Formula	Space group	Case	Theory	Remark	Result
AgAlSiS$_4$	No. 82	-	r²SCAN	without LO-TO splitting	highest optical phonon frequency at Γ 507 1/cm
Y$_2$HfO$_3$	No. 139	at the lattice parameters of Y$_2$HfN$_3$	rev-vdW-DF2	-	density of states N(E) averaged over approximately E$_F$ ± 0.2 eV 0.463 states/eV per atom
TiRuGe	P-6m2	-	TPSS	-	calculated band gap 0.00 eV
Zr2SiAsTe2	P-4m2	+0.75% biaxial strain in the (001) plane	r²SCAN+D3(BJ)	-	strain perpendicular to the (001) plane -0.758 %
Sr$_2$Au	No. 139	-	PBEsol	doubtful	density of states N(E) averaged over approximately E$_F$ ± 0.2 eV 0.820 states/eV per atom
VPd$_2$Zn	No. 69	-	PBEsol	-	longitudinal acoustic velocity (polycrystalline average) 5.262 km s⁻¹; speed of sound (shear waves, polycrystal) 2.673 km s⁻¹; Θ$_D$ (elastic) 371.1 K
Nb$_6$PtAl	No. 200	-	HSE12s	-	density of states N(E) averaged over approximately E$_F$ ± 0.2 eV 1.188 states/eV per atom
ε-indium monoselenide	No. 187	-	PET-MAD-S 1.6+D3(BJ) (machine-learned potential)	-	average volume per atom 29.3 Å3/atom
Rb$_2$AgAuTe$_2$	No. 187	-	r²SCAN	-	average volume per atom 34.2 Å3/atom
Pd2AuIn	P4/mmm	-	r²SCAN	without LO-TO splitting	highest optical phonon frequency at Γ 178 1/cm
AgRu$_7$	No. 123	-	AM05	-	average volume per atom 13.6 Å3/atom
ZrAl2Ga	P4/mmm	-	HSE12s	-	calculated band gap 0.00 eV
Co2HfGa	P4/mmm	-3% biaxial strain in the (001) plane	PBEsol	without LO-TO splitting	highest optical phonon frequency at Γ 256 1/cm
CaInF6	Fm-3m	-	r²SCAN+D3(BJ)	-	density of states N(E) averaged over approximately E$_F$ ± 0.2 eV 1.779 states/eV per atom
Li2CuNi5	I4/mmm	-	r²SCAN	-	ρ 7.218 g/cm^3; average nearest-neighbor distance ⟨d$_{NN}$⟩ 2.457 Å; lattice parameter a 4.913 Å; cell length c 7.070 Å; average nearest-neighbor distance around Cu (CN = 12) 2.471 Å; average nearest-neighbor distance around Ni (CN = 12) 2.471 Å
ordered In$_{0.5}$Al$_{1.5}$NP	No. 156	-	HSE06	-	average volume per atom 16.1 Å3/atom